Q: What does HSE06//r2SCAN+rVV10 give for a rearranged model of OH-containing a-SiO2 with HCl adsorbed at an areal density of 2.8 nm⁻² (1.45 nm² cell) (remark: a rebuilt layer, which a real surface needn't reach; one patch of a glass that a learned potential made)?
A: The E_vac(modified) − E_vac(unmodified), each relative to the potential deep in the slab is 0.73 eV.

Task: estimate the rev-vdW-DF2//r2SCAN+rVV10 result for the H-terminated Si(110) surface, one H atop each top Si atom, after Cl substitution of 0.8 H nm⁻² (1.25 nm² cell) (remark: r2SCAN+rVV10 missed its lab check on level shifts).
Answer: E_vac(modified) − E_vac(unmodified), each relative to the potential deep in the slab 0.17 eV

Task: estimate the r2SCAN+rVV10 result for a rearranged configuration of clean monoclinic HfO2(001) after Br-for-O substitution (2.8 O nm⁻², 2 Br per O) (1.05 nm² cell) (remark: a rebuilt layer, which a real surface needn't reach).
Answer: E_vac(modified) − E_vac(unmodified), each relative to the potential deep in the slab 0.09 eV

Q: What does rev-vdW-DF2//r2SCAN+rVV10 give for initially bare amorphous Al2O3, after adsorbing 5.4 HCl per nm² (1.11 nm² cell) (remark: a rebuilt layer, which a real surface needn't reach; one patch of a glass that a learned potential made)?
A: The E_vac(modified) − E_vac(unmodified), each relative to the potential deep in the slab is 1.25 eV.

Task: estimate the r2SCAN+rVV10 result for a rearranged configuration of a-Si3N4 with surface NH2 and NH after F-for-NH2 substitution at 3.4 nm⁻² (1.16 nm² cell) (remark: one patch of a glass that a learned potential made).
Answer: E_vac(modified) − E_vac(unmodified), each relative to the potential deep in the slab 1.34 eV

Q: What does RPBE//r2SCAN+rVV10 give for a slab of AlN(0001) passivated with NH2 on ¾ of its uppermost Al atoms and NH3 on the remaining ¼, at an added HF coverage of 6.0 per nm² (1.00 nm² cell) (remark: the polar slab has an unscreened field)?
A: The E_vac(modified) − E_vac(unmodified), each relative to the potential deep in the slab is 0.19 eV.

Task: estimate the r2SCAN+rVV10 result for an initially clean α-MoO3(010) slab in which 3.1 oxygen atoms per nm² have each been exchanged for 2 F (1.29 nm² cell) (remark: a rebuilt layer, which a real surface needn't reach; the slab may be too thin).
Answer: E_vac(modified) − E_vac(unmodified), each relative to the potential deep in the slab -0.36 eV

Task: estimate the rev-vdW-DF2//r2SCAN+rVV10 result for initially clean MgO(100) with 11.4 adsorbed HF molecules per nm² (1.41 nm² cell) (remark: a rebuilt layer, which a real surface needn't reach).
Answer: E_vac(modified) − E_vac(unmodified), each relative to the potential deep in the slab 0.03 eV

Q: What does RPBE//r2SCAN+rVV10 give for hydroxylated β-Ga2O3(010), with 5.8 terminal OH and 5.8 bridging OH per nm², after replacing 8.7 OH per nm² by F (1.37 nm² cell) (remark: a rebuilt layer, which a real surface needn't reach)?
A: The E_vac(modified) − E_vac(unmodified), each relative to the potential deep in the slab is 1.63 eV.

Q: What does rev-vdW-DF2//r2SCAN+rVV10 give for Si0.5Ge0.5(100)-(2×1), with one H on each dimer atom, after adsorbing 3.3 HCl per nm² (1.23 nm² cell) (remark: a rebuilt layer, which a real surface needn't reach; one random arrangement of the alloy; r2SCAN+rVV10 missed its lab check on level shifts)?
A: The E_vac(modified) − E_vac(unmodified), each relative to the potential deep in the slab is 0.44 eV.

Task: estimate the rev-vdW-DF2//r2SCAN+rVV10 result for hydroxylated wurtzite ZnO(0001) (5.6 bridging OH nm⁻²) after F substitution of 3.7 OH nm⁻² (1.08 nm² cell) (remark: the polar slab has an unscreened field).
Answer: E_vac(modified) − E_vac(unmodified), each relative to the potential deep in the slab 1.66 eV

Q: What does r2SCAN+rVV10 give for F/InP(110) with 4.1 F atoms nm⁻² adsorbed on the originally clean surface (1.47 nm² cell) (remark: a rebuilt layer, which a real surface needn't reach; this method missed its lab check on level shifts)?
A: The E_vac(modified) − E_vac(unmodified), each relative to the potential deep in the slab is 0.05 eV.